DFT results

When a neutral vanadium antisite on the Ti site (site 1 of 2) in orthorhombic Ti3VN4 (#65) (supercell of 32 atoms) is calculated with mBEEF, the average DOS within approximately ±0.4 eV of the Fermi level is 0.517 states/eV per atom.